Calculated properties

r²SCAN predicts that triclinic Al2 Ca1 S6 Ta1 (space group P-1, no. 2) has a formation energy per atom of -1.42 eV per atom.

r2SCAN+rVV10 predicts that tetragonal Bi1 Ir1 O5 Y1 (space group P-4m2, no. 115) has a formation energy per atom of -1.97 eV per atom.

r2SCAN+rVV10 gives Ga4BiAs3 (space group P-43m) a formation energy per atom of -0.27 eV per atom.

r²SCAN gives monoclinic Ga1 Hf3 N5 (space group P21/m, no. 11) a formation energy per atom of -1.57 eV per atom.